First-principles data

[rev-vdW-DF2] atomic H adsorbed on Al/Rh-terminated RhAl(110) precovered with 13.8 H per nm², supercell area of 1.01 nm²: shortest H-Rh distance (adsorbate H, surface Rh) = 1.64 Å